Computed values

crystal; theory; remark; segregation energy referenced to the identical defect in bulk TaN (negative values favor segregation) [eV]
diffusion of the N vacancy along the Σ13 (31-40) twin boundary in WC-type TaN; DFT (PBEsol); not checked against measurements; -2.50